Calculations on ZnHg$_{2}$S$_{3}$ (Cc, #9) with r²SCAN yield an average distance from the Zn site to its 4 nearest neighbors of 2.342 Å.